DFT results

C6H6 adsorbate on Mo5Si3(110), Si-terminated
functional: detailed balance with unit sticking on rev-vdW-DF2
remark: this method missed its lab check on binding energies
log10 of the desorption rate constant in s⁻¹ (200 °C): 11.9
log10 of the desorption rate constant in s⁻¹ (300 °C): 12.8
log10 of the desorption rate constant in s⁻¹ (400 °C): 13.5

ScCp3 adsorbed on Sc/Si-terminated ScSi(010) (axes c < a < b)
functional: detailed balance with unit sticking on rev-vdW-DF2
remark: this method missed its lab check on binding energies
log10 of the desorption rate constant in s⁻¹ (200 °C): 0.9
log10 of the desorption rate constant in s⁻¹ (300 °C): 3.7
log10 of the desorption rate constant in s⁻¹ (400 °C): 5.7

CH3NCH2 adsorbed on Si-terminated ZrSi2(021) (axes c < a < b)
functional: detailed balance with unit sticking on rev-vdW-DF2
remark: this method missed its lab check on binding energies
log10 of the desorption rate constant in s⁻¹ (200 °C): 0.0
log10 of the desorption rate constant in s⁻¹ (300 °C): 3.1
log10 of the desorption rate constant in s⁻¹ (400 °C): 5.3

SiI3OCH(CH3)2* on TiSi2(131) (C54 phase, Si/Ti termination, cell with a < b < c)
functional: detailed balance with unit sticking on rev-vdW-DF2
remark: this method missed its lab check on binding energies; an adsorbate has partly split; some starts fell apart, so it may be short-lived
log10 of the desorption rate constant in s⁻¹ (200 °C): -12.3
log10 of the desorption rate constant in s⁻¹ (300 °C): -7.0
log10 of the desorption rate constant in s⁻¹ (400 °C): -3.3

Al(iPr-amd)I2 adsorbed on Al-terminated θ-CuAl2(001), iPr-amd: N,N'-diisopropylacetamidinate
functional: detailed balance with unit sticking on optB88-vdW//rev-vdW-DF2
remark: the same calculation in rev-vdW-DF2 missed its lab check on binding energies; some starts fell apart, so it may be short-lived
log10 of the desorption rate constant in s⁻¹ (200 °C): 6.3
log10 of the desorption rate constant in s⁻¹ (300 °C): 9.0
log10 of the desorption rate constant in s⁻¹ (400 °C): 10.8

SiCl3N(CH3)2 adsorbed on the Si-terminated (112) surface of tetragonal WSi2
functional: detailed balance with unit sticking on rev-vdW-DF2
remark: this method missed its lab check on binding energies
log10 of the desorption rate constant in s⁻¹ (200 °C): 9.0
log10 of the desorption rate constant in s⁻¹ (300 °C): 10.6
log10 of the desorption rate constant in s⁻¹ (400 °C): 11.7

Si3H8 on the Mo/Si-terminated (110) surface of tetragonal MoSi2
functional: detailed balance with unit sticking on rev-vdW-DF2
remark: this method missed its lab check on binding energies; an adsorbate has partly split
log10 of the desorption rate constant in s⁻¹ (200 °C): -15.5
log10 of the desorption rate constant in s⁻¹ (300 °C): -9.4
log10 of the desorption rate constant in s⁻¹ (400 °C): -5.2

TiI4 adsorbed on N/Ti-terminated TiN(100)
functional: detailed balance with unit sticking on optB88-vdW//rev-vdW-DF2
remark: the same calculation in rev-vdW-DF2 missed its lab check on binding energies; an adsorbed state has a lower form, perhaps behind a barrier
log10 of the desorption rate constant in s⁻¹ (200 °C): -5.3
log10 of the desorption rate constant in s⁻¹ (300 °C): -1.4
log10 of the desorption rate constant in s⁻¹ (400 °C): 1.2

Al(N(CH3)2)2(CH3) adsorbed on Al-terminated γ-TiAl(110)
functional: detailed balance with unit sticking on r2SCAN+rVV10//rev-vdW-DF2
remark: the same calculation in rev-vdW-DF2 missed its lab check on binding energies; the slab's lower magnetic state isn't used
log10 of the desorption rate constant in s⁻¹ (200 °C): -9.0
log10 of the desorption rate constant in s⁻¹ (300 °C): -3.9
log10 of the desorption rate constant in s⁻¹ (400 °C): -0.3

adsorbed SiCl(CH3)3 on Ni(111)
functional: detailed balance with unit sticking on optB88-vdW//rev-vdW-DF2
remark: the same calculation in rev-vdW-DF2 missed its lab check on binding energies
log10 of the desorption rate constant in s⁻¹ (200 °C): 9.2
log10 of the desorption rate constant in s⁻¹ (300 °C): 10.3
log10 of the desorption rate constant in s⁻¹ (400 °C): 11.0

SiCl4 adsorbed on Rh(211)
functional: detailed balance with unit sticking on optB88-vdW//rev-vdW-DF2
remark: the same calculation in rev-vdW-DF2 missed its lab check on binding energies
log10 of the desorption rate constant in s⁻¹ (200 °C): 6.9
log10 of the desorption rate constant in s⁻¹ (300 °C): 8.4
log10 of the desorption rate constant in s⁻¹ (400 °C): 9.4

Ir(EtCp)(cod) adsorbed on Si-terminated IrSi(011) (axes b < a < c), cod: 1,5-cyclooctadiene
functional: detailed balance with unit sticking on optB88-vdW//rev-vdW-DF2
remark: the same calculation in rev-vdW-DF2 missed its lab check on binding energies
log10 of the desorption rate constant in s⁻¹ (200 °C): 3.4
log10 of the desorption rate constant in s⁻¹ (300 °C): 6.0
log10 of the desorption rate constant in s⁻¹ (400 °C): 7.8

adsorbed AlH2Cl on Mo(110)
functional: detailed balance with unit sticking on r2SCAN+rVV10//rev-vdW-DF2
remark: the same calculation in rev-vdW-DF2 missed its lab check on binding energies; some starts fell apart, so it may be short-lived
log10 of the desorption rate constant in s⁻¹ (200 °C): -19.5
log10 of the desorption rate constant in s⁻¹ (300 °C): -13.3
log10 of the desorption rate constant in s⁻¹ (400 °C): -8.9

Si-terminated HfSi(210) slab with CH2NH adsorbed (bulk axes b < c < a)
functional: detailed balance with unit sticking on rev-vdW-DF2
remark: this method missed its lab check on binding energies
log10 of the desorption rate constant in s⁻¹ (200 °C): -1.4
log10 of the desorption rate constant in s⁻¹ (300 °C): 1.9
log10 of the desorption rate constant in s⁻¹ (400 °C): 4.2

SiI4 adsorption on Ni-terminated δ-Ni2Si(100), axes ordered b < a < c
functional: detailed balance with unit sticking on rev-vdW-DF2
remark: this method missed its lab check on binding energies; some starts fell apart, so it may be short-lived
log10 of the desorption rate constant in s⁻¹ (200 °C): -3.4
log10 of the desorption rate constant in s⁻¹ (300 °C): 0.1
log10 of the desorption rate constant in s⁻¹ (400 °C): 2.5

adsorbed CO on W(110)
functional: detailed balance with unit sticking on rev-vdW-DF2
remark: this method missed its lab check on binding energies
log10 of the desorption rate constant in s⁻¹ (200 °C): -5.1
log10 of the desorption rate constant in s⁻¹ (300 °C): -1.4
log10 of the desorption rate constant in s⁻¹ (400 °C): 1.2

SiO on the Al/Rh-terminated (110) surface of RhAl
functional: detailed balance with unit sticking on r2SCAN+rVV10//rev-vdW-DF2
remark: the same calculation in rev-vdW-DF2 missed its lab check on binding energies
log10 of the desorption rate constant in s⁻¹ (200 °C): -16.4
log10 of the desorption rate constant in s⁻¹ (300 °C): -10.7
log10 of the desorption rate constant in s⁻¹ (400 °C): -6.7

Ni(EtCp)2 adsorbed on Ni/Si-terminated NiSi(111)
functional: detailed balance with unit sticking on optB88-vdW//rev-vdW-DF2
remark: the same calculation in rev-vdW-DF2 missed its lab check on binding energies
log10 of the desorption rate constant in s⁻¹ (200 °C): -2.4
log10 of the desorption rate constant in s⁻¹ (300 °C): 1.6
log10 of the desorption rate constant in s⁻¹ (400 °C): 4.3

Al(CH3)2Br adsorbate on Al3Ta(110), Al-terminated
functional: detailed balance with unit sticking on r2SCAN+rVV10//rev-vdW-DF2
remark: the same calculation in rev-vdW-DF2 missed its lab check on binding energies
log10 of the desorption rate constant in s⁻¹ (200 °C): 0.3
log10 of the desorption rate constant in s⁻¹ (300 °C): 3.4
log10 of the desorption rate constant in s⁻¹ (400 °C): 5.5

HBr adsorbate on Al3Ti(110), Al-terminated
functional: detailed balance with unit sticking on rev-vdW-DF2
remark: this method missed its lab check on binding energies
log10 of the desorption rate constant in s⁻¹ (200 °C): 11.5
log10 of the desorption rate constant in s⁻¹ (300 °C): 11.9
log10 of the desorption rate constant in s⁻¹ (400 °C): 12.2

NbCl4 adsorbed on Si-terminated NbSi2(10-12)
functional: detailed balance with unit sticking on optB88-vdW//rev-vdW-DF2
remark: the same calculation in rev-vdW-DF2 missed its lab check on binding energies
log10 of the desorption rate constant in s⁻¹ (200 °C): -9.6
log10 of the desorption rate constant in s⁻¹ (300 °C): -4.7
log10 of the desorption rate constant in s⁻¹ (400 °C): -1.3

Rh(Me-amd)(CO)2 adsorbed on Si-terminated MnP-type RhSi(011) (axes b < a < c), Me-amd: N,N'-dimethylacetamidinate
functional: detailed balance with unit sticking on r2SCAN+rVV10//rev-vdW-DF2
remark: the same calculation in rev-vdW-DF2 missed its lab check on binding energies; some starts fell apart, so it may be short-lived
log10 of the desorption rate constant in s⁻¹ (200 °C): -21.9
log10 of the desorption rate constant in s⁻¹ (300 °C): -14.6
log10 of the desorption rate constant in s⁻¹ (400 °C): -9.5

Ru(cymene)(chd) adsorbed on Ru(10-15), chd: 1,3-cyclohexadiene, cymene: p-cymene
functional: detailed balance with unit sticking on optB88-vdW//rev-vdW-DF2
remark: the same calculation in rev-vdW-DF2 missed its lab check on binding energies
log10 of the desorption rate constant in s⁻¹ (200 °C): -40.3
log10 of the desorption rate constant in s⁻¹ (300 °C): -29.9
log10 of the desorption rate constant in s⁻¹ (400 °C): -22.6

SiH3I adsorbate on TaSi2(10-12), Si-terminated
functional: detailed balance with unit sticking on optB88-vdW//rev-vdW-DF2
remark: the same calculation in rev-vdW-DF2 missed its lab check on binding energies
log10 of the desorption rate constant in s⁻¹ (200 °C): 11.3
log10 of the desorption rate constant in s⁻¹ (300 °C): 12.0
log10 of the desorption rate constant in s⁻¹ (400 °C): 12.4

Ir(acac)(CO)2* on the Ir(111) surface, acac: acetylacetonate
functional: detailed balance with unit sticking on optB88-vdW//rev-vdW-DF2
remark: the same calculation in rev-vdW-DF2 missed its lab check on binding energies
log10 of the desorption rate constant in s⁻¹ (200 °C): -13.0
log10 of the desorption rate constant in s⁻¹ (300 °C): -7.5
log10 of the desorption rate constant in s⁻¹ (400 °C): -3.7

CH3CHCH2 adsorbate on RuAl(100), Al-terminated
functional: detailed balance with unit sticking on rev-vdW-DF2
remark: this method missed its lab check on binding energies
log10 of the desorption rate constant in s⁻¹ (200 °C): 8.3
log10 of the desorption rate constant in s⁻¹ (300 °C): 9.8
log10 of the desorption rate constant in s⁻¹ (400 °C): 10.9

RuH2(PF3)4 on Ru/Si-terminated RuSi(110) (CsCl prototype)
functional: detailed balance with unit sticking on r2SCAN+rVV10//rev-vdW-DF2
remark: the same calculation in rev-vdW-DF2 missed its lab check on binding energies
log10 of the desorption rate constant in s⁻¹ (200 °C): 7.0
log10 of the desorption rate constant in s⁻¹ (300 °C): 9.1
log10 of the desorption rate constant in s⁻¹ (400 °C): 10.5

NO adsorbed on Co(0001)
functional: detailed balance with unit sticking on r2SCAN+rVV10//rev-vdW-DF2
remark: the same calculation in rev-vdW-DF2 missed its lab check on binding energies
log10 of the desorption rate constant in s⁻¹ (200 °C): -8.2
log10 of the desorption rate constant in s⁻¹ (300 °C): -3.9
log10 of the desorption rate constant in s⁻¹ (400 °C): -0.9

cyclo[CH2CH2CH2CH2CH2CH2] adsorbed on Cu(111)
functional: detailed balance with unit sticking on optB88-vdW//rev-vdW-DF2
remark: the same calculation in rev-vdW-DF2 missed its lab check on binding energies
log10 of the desorption rate constant in s⁻¹ (200 °C): 8.7
log10 of the desorption rate constant in s⁻¹ (300 °C): 9.8
log10 of the desorption rate constant in s⁻¹ (400 °C): 10.5

SiClF3 adsorbate on CoSi2(111), Si-terminated
functional: detailed balance with unit sticking on rev-vdW-DF2
remark: this method missed its lab check on binding energies
log10 of the desorption rate constant in s⁻¹ (200 °C): 13.5
log10 of the desorption rate constant in s⁻¹ (300 °C): 13.8
log10 of the desorption rate constant in s⁻¹ (400 °C): 13.9

CH3I on the Si/Ti-terminated (0001) surface of Ti5Si3
functional: detailed balance with unit sticking on RPBE//rev-vdW-DF2
remark: the same calculation in rev-vdW-DF2 missed its lab check on binding energies; its magnetic state may differ from rev-vdW-DF2's; the program warned about an electronic state; some starts fell apart, so it may be short-lived
log10 of the desorption rate constant in s⁻¹ (200 °C): 10.1
log10 of the desorption rate constant in s⁻¹ (300 °C): 10.8
log10 of the desorption rate constant in s⁻¹ (400 °C): 11.4

MoCl3 adsorbed on Si-terminated Mo3Si(110)
functional: detailed balance with unit sticking on r2SCAN+rVV10//rev-vdW-DF2
remark: the same calculation in rev-vdW-DF2 missed its lab check on binding energies
log10 of the desorption rate constant in s⁻¹ (200 °C): -22.1
log10 of the desorption rate constant in s⁻¹ (300 °C): -15.1
log10 of the desorption rate constant in s⁻¹ (400 °C): -10.2